Task: estimate the HSE06 result for Al2NbTi3 in P-3m1, trigonal (remark: without LO-TO splitting).
Answer: top zone-centre optical mode 357 cm⁻¹